Simulation summary

Crystal & Space group & Case & Method & Remark & Result \\
\hline
silicon carbodiimide nitride & Aea2, No. 41 & vanadium on the C site & G0W0 from r2SCAN + r2SCAN relaxation energies & less sure for a partly filled d or f shell; the host's gap may be too narrow; not converged with the cell's size; not checked against measurements & E(0/+) - E_VBM 2.94 eV; E(-/0) - E_VBM 4.45 eV; E(2-/-) - E_VBM 4.68 eV \\
zinc blende gallium monoarsenide & - & C in an interstitial position (C(i)), lowest formation energy configuration for each q & r2SCAN meta-GGA & the spin is unsure & E(0/+) - E_VBM 0.25 eV; dε(+1/0)/dP, referenced to the VBM -6 meV/GPa; pressure coefficient of EC − ε(+1/0) 117 meV/GPa \\
cubic scandium(III) oxide & - & O vacancy defect (VO), overall spin moment 1 μB when the defect charge is +1, 0 μB when it is 0 & HSE06 hybrid DFT & - & E(0/+) - E_VBM 4.22 eV; E_CBM - E(0/+) 1.49 eV \\
α-aluminium oxide & R-3c, No. 167 & Pt in an interstitial position (Pt(i)), overall spin moment 1 μB when the defect charge is +1, 0 μB when it is 0 & HISS & this method missed its lab check & E(0/+) - E_VBM 4.74 eV; E_CBM - E(0/+) 4.70 eV \\
rhombohedral lanthanum aluminum oxide & - & Ca on the Al site (CaAl) & HSE06 hybrid DFT & r2SCAN misplaces the host's 4f levels; a charge may not be stable; the host's gap may be too narrow; not checked against measurements & E(-/0) - E_VBM 0.58 eV; E_CBM - E(-/0) 4.90 eV \\
extra Ge atom in hydrogenated amorphous silicon carbide (SiC:H) with 42% H & - & most stable site in each amorphous cell, cell-averaged & DD-PBE0 on r2SCAN geometries & not checked against measurements; the glass is a bond-switching model; a charge between them is left out, as it didn't stay on the guest & E(0/2+) - E_VBM 0.67 eV \\
quartz (silicon(IV) oxide) & P3221, No. 154 & vacancy–F complex (VO–FO), total magnetization (μB): 1 for q = 0, 0 for q = -1, metastable minimum for q = -1 & HISS & this method missed its lab check & E(-/0) - E_VBM 7.07 eV; E_CBM - E(-/0) 1.90 eV \\
HfZrO4 & Pc & La on Zr's site next to a vacancy of O, on the O site with 1 Hf + 2 Zr neighbours at a mean 2.11 Å, net spin 0 μB at charge +1 and 1 μB at charge 0 & r2SCAN meta-GGA & this method missed its lab check & E(0/+) - E_VBM 3.15 eV; E_CBM - E(0/+) 1.32 eV \\
monoclinic HfO2 & P21/c & Mg on Hf's site next to Ti on Hf's site, in its lowest form at each charge & r2SCAN meta-GGA & the pair may not be bound; not checked against measurements & E(3-/2-) - E_VBM 3.91 eV; dε(-2/-3)/dP, referenced to the VBM 31 meV/GPa; pressure coefficient of EC − ε(-2/-3) -26 meV/GPa \\
wurtzite GaN & P63mc & Ca on Ga's site next to P on N's site, in its lowest form at each charge & r2SCAN meta-GGA & its two charges lie on unlike sites or axes; not checked against measurements & E(0/+) - E_VBM 0.37 eV; dε(+1/0)/dP, referenced to the VBM 1 meV/GPa; pressure coefficient of EC − ε(+1/0) 35 meV/GPa \\
zinc blende aluminium arsenide & F-43m, No. 216 & Al-on-As antisite defect (AlAs), overall spin moment 2 μB when the defect charge is 0, 1 μB when it is -1 & DD-r2SCAN & - & E(-/0) - E_VBM 1.28 eV; E_CBM - E(-/0) 1.07 eV \\
alpha-BeO & - & Ag on Be's site & G0W0 from r2SCAN + r2SCAN relaxation energies & less sure for a partly filled d or f shell; the carriers may be the host's own; a charge may not be stable; the host's gap may be too narrow; a doubtful quasiparticle; not converged with the cell's size; not checked against measurements & E(+/2+) - E_VBM 1.36 eV \\
w-aluminium nitride & - & Sb on the N site (SbN), overall spin moment 2 μB when the defect charge is +2, 1 μB when it is +1 & HISS & the spin is unsure; this method missed its lab check & E(+/2+) - E_VBM 1.74 eV; E_CBM - E(+/2+) 4.88 eV \\
4H-carborundum & - & C vacancy defect paired with vanadium on the Si site, on the hexagonal C and hexagonal Si sites, net moment 2 μB at charge +1 and 1 μB at charge 0 & HISS & the spin is unsure; this method missed its lab check & E(0/+) - E_VBM 1.86 eV; E_CBM - E(0/+) 1.83 eV \\
diamond-cubic Ge & Fd-3m & Os on Ge's site, in its lowest form at each charge & DD-r2SCAN & one charge would lose its carrier to a band & E(-/0) - E_VBM 0.75 eV; dε(0/-1)/dP, referenced to the VBM 14 meV/GPa; pressure coefficient of EC − ε(0/-1) 35 meV/GPa \\
an extra Co atom in amorphous Ta3N5 & - & mean over cells' lowest sites & DD-PBE0 on r2SCAN geometries & not checked against measurements; a learned potential made the glass & E(+/2+) - E_VBM 1.50 eV \\